First-principles data

With r2SCAN+rVV10, we obtain for PbGe2Cl6 (C2/m) (-3% uniaxial strain along [100], other dimensions held) an average nearest-neighbor distance of 2.394 Å, a d_min(Ge–first shell) of 2.331 Å and a longest center-to-vertex distance in the Ge coordination polyhedron of 2.365 Å.
With r2SCAN, we obtain for AlSc3Zn2O8 (R-3m) (on the lattice of Zn2Ga3AlO8) an average nearest-neighbor distance of 1.924 Å and an avg. NN distance at the Sc site (6 neighbors) of 2.038 Å.
Calculations on IrTa (Pnma) (on the lattice of TaCo) with r2SCAN yield an average nearest-neighbor distance of 2.486 Å and an avg. NN distance at the Ir site (11 neighbors) of 2.654 Å.
Calculations on AgSO3 (C2/m) (on the lattice of AgSeO3) with r2SCAN+D3(BJ) yield an average nearest-neighbor distance of 1.640 Å and an avg. NN distance at the S site (3 neighbors) of 1.511 Å.
With r2SCAN, we obtain for Sn5Fe (I4/mcm) an average nearest-neighbor distance of 2.924 Å, an a-axis lattice constant of 7.210 Å, a c-axis length of 11.21 Å and a mean distance between the Sn site and its first-shell neighbors of 3.116 Å.
With r2SCAN, we obtain for LuRu (Pm-3m) (on the lattice of ScRu) an average nearest-neighbor distance of 2.771 Å and an avg. NN distance at the Lu site (8 neighbors) of 2.771 Å.
Calculations on Zr4Cu3Ni5Sn4 (P-43m) (on the lattice of Zr4Ni5Ag3Sn4) with r2SCAN yield an average nearest-neighbor distance of 2.788 Å and an avg. NN distance at the Cu site (8 neighbors) of 2.811 Å.
With r2SCAN, we obtain for Al4Co4NbTaTi2 (Cm) (+3% biaxial strain in the (001) plane, other dimensions held) an average nearest-neighbor distance of 2.513 Å, a d_min(Ta–first shell) of 2.644 Å and a longest center-to-vertex distance in the Ta coordination polyhedron of 3.019 Å.
With r2SCAN+rVV10, we obtain for SnBa2I6 (R-3m) (on the lattice of Sr2SnI6) an average nearest-neighbor distance of 3.319 Å and an avg. NN distance at the Ba site (6 neighbors) of 3.377 Å.
Calculations on Pb2In4RhLa2 (I4/mmm) (on the lattice of La2RhIn4Ge2) with r2SCAN yield an average nearest-neighbor distance of 2.907 Å and an avg. NN distance at the Pb site (9 neighbors) of 3.195 Å.
Calculations on AlBP2 (R3m) (on the lattice of AlBAs2) with r2SCAN yield an average nearest-neighbor distance of 2.173 Å and a mean distance between the P site and its first-shell neighbors of 2.269 Å.
Calculations on Ni3CrS6 (R-3) (on the lattice of CrMn3S6) with PBEsol yield an average nearest-neighbor distance of 2.261 Å and an avg. NN distance at the Ni site (6 neighbors) of 2.275 Å.
Calculations on AlGa3Zn2O8 (R-3m) (+5.4% shear strain between [1-100] and [0001]) with r2SCAN yield an average nearest-neighbor distance of 1.946 Å, a d_min(Ga–first shell) of 1.967 Å and a longest center-to-vertex distance in the Ga coordination polyhedron of 2.021 Å.
Calculations on SrAu2Sn2 (P4/nmm) (on the lattice of SrAu2Zn2) with r2SCAN yield an average nearest-neighbor distance of 2.731 Å and a mean distance between the Sn site and its first-shell neighbors of 2.617 Å.
With r2SCAN, we obtain for KAuCdS2 (P2/c) (on the lattice of KAuCdSe2) an average nearest-neighbor distance of 2.591 Å and an avg. NN distance at the S site (3 neighbors) of 2.541 Å.
With r2SCAN, we obtain for Hf3Nb3GeSi2 (P-62m) (on the lattice of Zr3Hf3GeSi2) an average nearest-neighbor distance of 2.769 Å and an avg. NN distance at the Nb site (11 neighbors) of 3.070 Å.
With r2SCAN, we obtain for Heusler SnCuNi2 (+1.5% uniaxial strain along [001], other dimensions held) an average nearest-neighbor distance of 2.577 Å, a d_min(Cu–first shell) of 2.577 Å and a longest center-to-vertex distance in the Cu coordination polyhedron of 2.577 Å.
Calculations on Ga2CdHf (P4/mmm) (on the lattice of HfZnGa2) with PBEsol yield an average nearest-neighbor distance of 2.822 Å and an avg. NN distance at the Cd site (12 neighbors) of 2.832 Å.
With HSE06, we obtain for LaBaS2F (P4/nmm) (on the lattice of BaLaSe2F) an average nearest-neighbor distance of 2.747 Å and a mean distance between the S site and its first-shell neighbors of 3.035 Å.
Calculations on TiV3Si2C6 (P3m1) (on the lattice of TiMo3Si2C6) with r2SCAN yield an average nearest-neighbor distance of 1.957 Å and an avg. NN distance at the V site (4 neighbors) of 1.993 Å.
Calculations on Ni3Cd (I4/mmm) (on the lattice of Ni3Zn) with PBEsol yield an average nearest-neighbor distance of 2.481 Å and an avg. NN distance at the Cd site (12 neighbors) of 2.489 Å.
Calculations on PbHgCu2Se2Te2 (C2) (-3% uniaxial strain along [001], other dimensions held) with r2SCAN yield an average nearest-neighbor distance of 2.509 Å, a d_min(Te–first shell) of 2.558 Å and a longest center-to-vertex distance in the Te coordination polyhedron of 2.892 Å.
With r2SCAN, we obtain for SrCuO2 (Cmcm) (+2.25% shear strain between [001] and [100]) an average nearest-neighbor distance of 2.043 Å, a d_min(Sr–first shell) of 2.488 Å and a longest center-to-vertex distance in the Sr coordination polyhedron of 2.701 Å.
Calculations on SnPtS2Te2 (P2/m) (on the lattice of TiPtS2Te2) with r2SCAN+D3(BJ) yield an average nearest-neighbor distance of 2.499 Å and an avg. NN distance at the Sn site (4 neighbors) of 2.542 Å.
With r2SCAN, we obtain for FeBi2TiO6 (R-3) (+3% biaxial strain in the (0001) plane, other dimensions held) an average nearest-neighbor distance of 2.086 Å, a d_min(Fe–first shell) of 2.204 Å and a longest center-to-vertex distance in the Fe coordination polyhedron of 2.204 Å.
With HSE06+D3, we obtain for CAsF5N2OSe2 (P21/c) (on the lattice of CAsF5N2OS2) an average nearest-neighbor distance of 1.623 Å and an avg. NN distance at the Se site (2 neighbors) of 1.783 Å.
Calculations on GaPtLaN (P4/nmm) (+2.4% uniaxial strain along [100], other dimensions held) with r2SCAN yield an average nearest-neighbor distance of 2.181 Å, a d_min(Ga–first shell) of 1.943 Å and a longest center-to-vertex distance in the Ga coordination polyhedron of 1.943 Å.
With HSE06+D3, we obtain for rhombohedral MoS2 (+2.25% shear strain between [11-20] and [0001]) an average nearest-neighbor distance of 2.380 Å, a d_min(S–first shell) of 2.380 Å and a longest center-to-vertex distance in the S coordination polyhedron of 2.382 Å.
Calculations on La6TiNbBi10 (P-31m) (+1% biaxial strain in the (0001) plane, other dimensions held) with r2SCAN yield an average nearest-neighbor distance of 3.143 Å, a d_min(Bi–first shell) of 2.970 Å and a longest center-to-vertex distance in the Bi coordination polyhedron of 3.672 Å.
With r2SCAN, we obtain for Al4Pt9Ni3 (Amm2) (on the lattice of Pd3Pt9Al4) an average nearest-neighbor distance of 2.603 Å and a mean distance between the Ni site and its first-shell neighbors of 2.753 Å.
With r2SCAN, we obtain for SnPbCu2SeTe3 (Ama2) (on the lattice of Cu2CdSnSeTe3) an average nearest-neighbor distance of 2.573 Å and an avg. NN distance at the Pb site (4 neighbors) of 3.020 Å.
With r2SCAN, we obtain for Zn4Pb4Se7Te (P3m1) (on the lattice of Cd4Zn4Se7Te) an average nearest-neighbor distance of 2.556 Å and an avg. NN distance at the Pb site (4 neighbors) of 2.819 Å.